DFT results

At the ωB97M-V//ωB97X-D3(BJ) level, gaseous Rh(NO) (name: nitrosylrhodium) (remark: not checked against measurements; the double hybrid and the other functionals disagree) shows a VIE of 8.00 eV.
According to r2SCAN-D4//ωB97X-D3(BJ), gaseous SnCl3(OH) (name: trichloro(hydroxo)tin) (remark: not checked against measurements) has a VIE of 11.11 eV, an adiabatic IE of 10.76 eV, a VEA of 1.03 eV, an EA_adiab of 2.39 eV and an anion VDE of 3.60 eV.
According to r2SCAN-D4//ωB97X-D3(BJ), gaseous Ru(cod) (name: (1,5-cyclooctadiene)ruthenium) (remark: not checked against measurements) has a VIE of 6.16 eV and an adiabatic IE of 6.09 eV.
At the B2GP-PLYP-D3(BJ)//ωB97X-D3(BJ) level, gaseous Co(CO)(NO)(OH2) (name: aqua(carbonyl)(nitrosyl)cobalt) (remark: not checked against measurements) shows a VIE of 7.31 eV, a VEA of -0.09 eV and an adiabatic electron affinity (AEA) with the anion as a loose complex of fragments of 1.29 eV.